Ra2IrNiO6 (Fm-3m), neutral O vacancy, 30-atom cell, from the pure elements / r2SCAN / defect formation enthalpy ΔH_f 3.0 eV
Hf-Pd-In compound HfPd2In (P4/mmm, No. 123), neutral In-on-Pd antisite defect (In_Pd), relative to the pure elements, supercell of 32 atoms / HSE06 (remark: doubtful: it includes the strain energy of another functional's geometry) / defect formation enthalpy ΔH_f 1.8 eV
Zr8C4O (P-4m2, No. 115), neutral O self-interstitial (O_i), relative to the pure elements, supercell of 26 atoms / r2SCAN / defect formation enthalpy ΔH_f -5.8 eV
nickel indium antimonide (Ni9In2Sb) (P4/mmm, No. 123), neutral In vacancy defect (Vac_In), relative to the pure elements, supercell of 48 atoms / r2SCAN / defect formation enthalpy ΔH_f 2.7 eV
Ca-Y-Ag-Cu compound CaYAgCu (F-43m, No. 216), neutral Ag-on-Ca antisite defect (Ag_Ca), relative to the pure elements, supercell of 32 atoms / r2SCAN / defect formation enthalpy ΔH_f 0.7 eV
W2TiMoS8 (P3m1), neutral W-on-Ti antisite, 48-atom cell, from the pure elements / PET-OMAD-S (machine-learned potential) (remark: doubtful: it includes the strain energy of another functional's geometry) / defect formation enthalpy ΔH_f 1.4 eV
Ta3CSe3, neutral C vacancy defect (Vac_C) in a sheet, relative to the pure elements, supercell of 28 atoms / r²SCAN+D3(BJ) / defect formation enthalpy ΔH_f 2.4 eV
Zn7MgSe2Te6 (P1, No. 1), neutral Se-on-Te antisite defect (Se_Te) (site 5 of 6), relative to the pure elements, supercell of 32 atoms / r²SCAN+rVV10 / defect formation enthalpy ΔH_f -0.7 eV
Ir-Co compound IrCo4 (I4/mmm, No. 139), neutral interstitial H (H_i), supercell of 25 atoms, under cobalt-rich conditions / r2SCAN (remark: doubtful: it includes the strain energy of another functional's geometry) / defect formation enthalpy ΔH_f 0.5 eV
W-Al compound WAl3 (Pmm2, No. 25), neutral W-on-Al antisite defect (W_Al) (site 1 of 3), supercell of 32 atoms, under aluminum-rich conditions / r²SCAN+SOC / defect formation enthalpy ΔH_f 1.5 eV
sodium indium germanide (NaInGe) (F-43m, No. 216), neutral Ge self-interstitial (Ge_i), relative to the pure elements, supercell of 24 atoms / r2SCAN / defect formation enthalpy ΔH_f 2.3 eV
InSbSTe2 (P1, No. 1), neutral Sb-on-S antisite defect (Sb_S) (6-fold site), relative to the pure elements, supercell of 30 atoms / r²SCAN+D3(BJ) / defect formation enthalpy ΔH_f 1.4 eV
ScPd7P2 (I4/mmm), neutral P vacancy, 30-atom cell, from the pure elements / r2SCAN / defect formation enthalpy ΔH_f 1.7 eV
In4GaN5 (Imm2), neutral In interstitial, 30-atom cell, from the pure elements / PBEsol / defect formation enthalpy ΔH_f 5.4 eV
Ca-Mg-Zn-Bi compound Ca2MgZnBi4 (I-4m2, No. 119), neutral Ca vacancy defect (Vac_Ca), relative to the pure elements, supercell of 32 atoms / r2SCAN / defect formation enthalpy ΔH_f 2.6 eV
zirconium rhodium silicide (ZrRh5Si) (P4/mmm, No. 123), neutral interstitial Ar (Ar_i), relative to the pure elements, supercell of 28 atoms / PBEsol / defect formation enthalpy ΔH_f 6.4 eV
Hf-Mo-Fe compound Hf2MoFe3 (R-3m, No. 166), neutral Mo vacancy defect (Vac_Mo), relative to the pure elements, supercell of 24 atoms / PET-OMat-S (machine-learned potential) (remark: not the ground state) / defect formation enthalpy ΔH_f 2.2 eV
Zr5TiZn6 (Cmmm), neutral Zr vacancy (site 3 of 3), 36-atom cell, from the pure elements / PET-OMat-S (machine-learned potential) / defect formation enthalpy ΔH_f 1.8 eV
Al3Ga3N5P (Pm, No. 6), neutral N vacancy defect (Vac_N) (site 4 of 5), relative to the pure elements, supercell of 24 atoms / r2SCAN / defect formation enthalpy ΔH_f 3.5 eV
Pt4La2GeSi3 (P-4m2, No. 115), neutral La-on-Pt antisite defect (La_Pt) (site 1 of 3), relative to the pure elements, supercell of 30 atoms / r2SCAN / defect formation enthalpy ΔH_f 2.6 eV
Ti2NbSn (P4/mmm), neutral Ti-on-Sn antisite, 32-atom cell, from the pure elements / r²SCAN+SOC / defect formation enthalpy ΔH_f 1.8 eV
hafnium zirconium phosphide (Hf3ZrP4) (P3m1, No. 156), neutral P vacancy defect (Vac_P) (site 2 of 4), relative to the pure elements, supercell of 32 atoms / PET-MAD-S 1.6 (machine-learned potential) / defect formation enthalpy ΔH_f 4.0 eV
Al4Ga2N5As (Cm, No. 8), neutral Al-on-Ga antisite defect (Al_Ga) (next to 4 N), relative to the pure elements, supercell of 24 atoms / LDA (remark: doubtful: it includes the strain energy of another functional's geometry) / defect formation enthalpy ΔH_f -1.7 eV
Fe4Cu3CdO12 (Im-3), neutral Fe vacancy, 40-atom cell, from the pure elements / r2SCAN / defect formation enthalpy ΔH_f 5.4 eV
WTaS2Se2 (R3m, No. 160), neutral W vacancy defect (Vac_W), relative to the pure elements, supercell of 24 atoms / BEEF-vdW (remark: doubtful: it includes the strain energy of another functional's geometry) / defect formation enthalpy ΔH_f 4.8 eV
sodium calcium iridium hydride (NaCaIrH6) (F-43m, No. 216), neutral Ir vacancy defect (Vac_Ir), relative to the pure elements, supercell of 72 atoms / HSE06 (remark: doubtful: it includes the strain energy of another functional's geometry) / defect formation enthalpy ΔH_f 9.9 eV
La4Ba2As3N2 (I4/mmm, No. 139), neutral As vacancy defect (Vac_As) (8-fold site), relative to the pure elements, supercell of 33 atoms / PBEsol / defect formation enthalpy ΔH_f 3.8 eV
Dion–Jacobson layered perovskite Nb3Sr2CsO10, neutral O vacancy defect (Vac_O) (5-fold site), relative to the pure elements, supercell of 32 atoms / r²SCAN+D3(BJ) / defect formation enthalpy ΔH_f 5.7 eV
AlInPAs (Pmm2, No. 25), neutral As-on-In antisite defect (As_In) (next to 2 As and 2 P), relative to the pure elements, supercell of 32 atoms / WC (remark: doubtful: it includes the strain energy of another functional's geometry) / defect formation enthalpy ΔH_f 1.7 eV
hafnium tantalum boride (HfTaB4) (P6/mmm, No. 191), neutral Ta vacancy defect (Vac_Ta), relative to the pure elements, supercell of 54 atoms / PET-OMat-S (machine-learned potential) / defect formation enthalpy ΔH_f 2.3 eV
Sc-Pd-Ga compound Sc4PdGa3 (Pmm2, No. 25), neutral interstitial C (C_i), relative to the pure elements, supercell of 32 atoms / PBEsol / defect formation enthalpy ΔH_f -0.1 eV
NiSbAs (Pmn2_1, No. 31), neutral Ni-on-As antisite defect (Ni_As), relative to the pure elements, supercell of 24 atoms / r2SCAN / defect formation enthalpy ΔH_f 1.7 eV